First-principles data

Calculations on Fe4Co3Pt [P4/mmm, no. 123] with DFT (PBEsol) yield a heat of formation of -0.05 eV/atom.
Calculations on beta-Ga2O3 [C2/m] (-0.75% biaxial strain in the (010) plane) with DFT (PBEsol) yield a calculated direct gap Eg,dir of 2.289 eV. Experimentally, unstrained Ga2O3 (β, C2/m) has a smallest direct gap of 4.9 eV (ARPES).
With PET-OMAD-S (machine-learned potential), we obtain for PtAgRh3 [R3m, no. 160] a heat of formation of 0.10 eV/atom.
Calculations on Sn2CO2 [I-4m2, no. 119] with MACE-MPA-0+D3(BJ) (machine-learned potential) yield a lowest optical phonon frequency at Γ (imaginary shown as negative) of 98.54 1/cm.
Calculations on strontium manganese trioxide (SrMnO3) [P6_3/mmc, no. 194] (spins alternating (0001) planes) with RPBE (remark: doubtful: it includes the strain energy of another functional's geometry) yield a total energy relative to the ferromagnetically initialized calculation of -199.3 meV per Mn atom.
Calculations on Ge3Si3N8 [C2, no. 5] (+1.5% biaxial strain in the (010) plane) with HSE06@PBE yield a calculated E_gap of 3.91 eV.
Calculations on half-Heusler MgNiBi with r2SCAN meta-GGA yield a volume per atom of 19.9 Å³/atom.
With GW (G₀W₀@PBE), we obtain for SiGe [P3m1] a calculated direct gap Eg,dir of 1.124 eV.
Calculations on NiSnP2O8 [C2/m, no. 12] with DFT (PBE) yield a largest on-site spin moment of 1.647 Bohr magnetons.
Calculations on Pb3SnSTe3 [P4/mmm, no. 123] (+0.5% biaxial strain in the (001) plane) with DFT-LDA yield a volume per atom of 30.1 Å³/atom.
Calculations on TaNbO5 [Pm, no. 6] (-1.2% biaxial strain in the (001) plane) with DFT (PBEsol) yield a lowest optical phonon frequency at Γ (imaginary shown as negative) of -36.35 1/cm.
Calculations on PtFe5 [Cmmm, no. 65] with MACE-MPA-0 (machine-learned potential) yield a B0 of 205 GPa.
With PBE+D3(BJ), we obtain for PdNb2S3Se3 [Cm] (-1.6% uniaxial strain along [010]) a longest Se bond length in the first coordination shell of 2.745 angstrom and an average transverse strain of 0.312 %.
With DFT (PBE), we obtain for SiSn [Cm, no. 8] a volume per atom of 28.0 Å³/atom.
With r2SCAN meta-GGA, we obtain for Al5P4As [I-4, no. 82] (+2.4% uniaxial strain along [001]) an a-axis lattice constant of 8.650 angstrom, a length of lattice vector c of 5.641 angstrom, a theoretical density of 2.626 g/cm3, an average distance from each atom to its closest neighbor of 2.384 angstrom, a minimum first-shell distance around Al of 2.376 angstrom and a longest Al bond length in the first coordination shell of 2.450 angstrom.
Calculations on FePdNi [Imm2, no. 44] (-3% uniaxial strain along [010], other dimensions held) with DFT (PBEsol) yield a net magnetization of 1.23 μB per atom.
Calculations on Hf3Fe6Sn2C [P-3m1, no. 164] with PET-OMat-S (machine-learned potential) yield a lowest optical phonon frequency at Γ (imaginary shown as negative) of -289.9 1/cm.
With WC, we obtain for Ga2TeS [R-3m, no. 166] (remark: doubtful: it includes the strain energy of another functional's geometry) a heat of formation of -0.30 eV/atom.
Calculations on CaB2MnO6 [R-3, no. 148] with r2SCAN meta-GGA yield a calculated gap between occupied and unoccupied bands at the sampled k-points (may overestimate the band gap, reported as 0 below 0.1 eV) of 2.21 eV.
Calculations on MoMn5Ir2 [Amm2, no. 38] (+1.6% biaxial strain in the (010) plane) with MACE-MPA-0 (machine-learned potential) yield a volume per atom of 13.0 Å³/atom.
Calculations on sodium metabismuthate (NaBiO3) [C2/m, no. 12] with DFT (PBEsol) (remark: without LO-TO splitting) yield a top zone-centre optical mode of 552 1/cm.
Calculations on Al4PAs2Sb [Cm, no. 8] with DFT (PBEsol) yield a B0 of 69 GPa.
With vdW-DF-cx, we obtain for 1T-platinum(IV) selenide (+2.4% uniaxial strain along [1-100], other dimensions held) a near-Fermi-level density of states (DOS, window half-width ≈ 0.2 eV) of 0.249 states/eV per atom.
Calculations on molybdenum dinitride (MoN2) [P6_3/mmc, no. 194] with DFT (PBEsol) yield a G_VRH of 219.5 GPa, a Young's modulus E in the Hill approximation of 545.8 GPa, a single-crystal elastic constant C11 of 549.2 GPa, a single-crystal elastic constant C12 of 189.2 GPa and a single-crystal elastic constant C13 of 207.6 GPa.
Calculations on Cd4HgSe5 [P3m1, no. 156] (P3m1 order with 10% unlike pairs) with r2SCAN meta-GGA yield an energy relative to the P3m1 ordering with 20% unlike pairs of -0.564 meV atom⁻¹.
Calculations on WMoSi4 [C2/m, no. 12] with RPBE (remark: doubtful: the average over energy may be far from the value at the Fermi level itself, and can even change the other way) yield a near-Fermi-level density of states (DOS, window half-width ≈ 0.2 eV) of 0.083 states/eV per atom.
With PET-OMat-S (machine-learned potential), we obtain for thorium disilicide (ThSi2) [Fm-3m, no. 225] an energy relative to the I41/amd phase of 862.6 meV atom⁻¹.
Calculations on InGaNAs [Pmm2, no. 25] with PET-OMat-S (machine-learned potential) yield a volume per atom of 19.5 Å³/atom.
Calculations on bulk Janus 3R-MoSSe with RPBE yield a calculated direct gap Eg,dir of 1.571 eV.
Calculations on tungsten(VI) sulfide (WS3) [P-42_1m, no. 113] with LAK yield a directionally averaged hole effective mass (harmonic mean) of 1.103 m_e.
With HSE06@PBE, we obtain for Al2SeS [P-6m2, no. 187] (+1.5% biaxial strain in the (0001) plane) a calculated direct gap Eg,dir of 2.910 eV.
With MACE-MPA-0 (machine-learned potential), we obtain for MgHgS2 [R3m] a volume per atom of 25.1 Å³/atom.